Computed values

Crystal  Symmetry  System  Method  Remark  Surface energy per unit area [J/m²]  experiment
α-hafnium  -  (10-10)-oriented surface, film thickness 11.0 Å  PBEsol  -  2.06  -
YAl2N3  No. 11  (100)-oriented surface, film thickness 11.1 Å  PBE  doubtful: it includes the strain energy of another functional's geometry  2.61  -
cubic SbNa3  -  (110)-oriented surface, film thickness 5.3 Å  PET-OMAD-S (machine-learned potential)  -  0.33  -
ZrTiN2  No. 166  (10-10)-oriented surface, film thickness 5.4 Å  PET-OMAD-S (machine-learned potential)  -  2.92  -
SnGeSeTe  R3m  (11-20) surface, 6.3 Å film  LDA  -  0.51  -
hexagonal silver(I) oxide  -  (11-20)-oriented surface, film thickness 4.6 Å  r²SCAN  -  1.06  -
α-iron  -  (110)-oriented surface, film thickness 9.8 Å  r²SCAN  doubtful: it includes the strain energy of another functional's geometry  2.44  Fe (Im-3m): mean surface energy = 2.1 J/m² (generally measured just below the melting point)
Si2CGe  No. 160  (11-20)-oriented surface, film thickness 3.6 Å  PBE+D3  doubtful: it includes the strain energy of another functional's geometry  0.92  -
TaCu  No. 187  (11-20)-oriented surface, film thickness 8.4 Å  PBE  -  1.97  -
Sr2MgB2O6  C2/m  (100) surface, 7.9 Å film  PET-MAD-S 1.6 (machine-learned potential)  -  1.05  -
TiTaCN  No. 160  (11-20)-oriented surface, film thickness 6.1 Å  PBEsol  -  3.29  -
CdHgS2  No. 160  (11-20)-oriented surface, film thickness 6.3 Å  PBE  -  0.29  -
YPtZn  No. 107  (110)-oriented surface, film thickness 7.5 Å  PBEsol  -  0.96  -
Ni6AuCu2Sn3  No. 164  (10-10)-oriented surface, film thickness 10.9 Å  r2SCAN+rVV10  doubtful: it includes the strain energy of another functional's geometry  1.75  -
BaNi2As2  No. 12  (001)-oriented surface, film thickness 11.9 Å  MACE-MPA-0 (machine-learned potential)  -  0.59  -
HfPdAl  No. 216  (110)-oriented surface, film thickness 6.5 Å  LDA  doubtful: it includes the strain energy of another functional's geometry  1.82  -
magnesium silicon phosphide (MgSiP2)  No. 33  (010)-oriented surface, film thickness 12.1 Å  PET-OMAD-S (machine-learned potential)  -  0.78  -
HfZrN2  Pmmn  (001) surface, 16.5 Å film  r²SCAN  doubtful: it includes the strain energy of another functional's geometry  2.18  -
α-ZrSi  Pnma  (100) surface, 13.9 Å film  PET-MAD-S 1.6 (machine-learned potential)  -  2.56  -
ThAgPO  No. 129  (100)-oriented surface, film thickness 7.9 Å  r²SCAN  -  1.45  -
Mg2Sn2As3  No. 160  (11-20)-oriented surface, film thickness 6.1 Å  LDA  doubtful: it includes the strain energy of another functional's geometry  0.62  -
TaNbN  No. 156  (11-20)-oriented surface, film thickness 7.7 Å  PW91  doubtful: it includes the strain energy of another functional's geometry  2.77  -
Ni4InSb  P-6m2  (11-20) surface, 8.6 Å film  PET-OMat-S (machine-learned potential)  -  1.00  -
B33 ZrNi  Cmcm  (001) surface, 8.0 Å film  SevenNet-0 (machine-learned potential)  -  1.72  -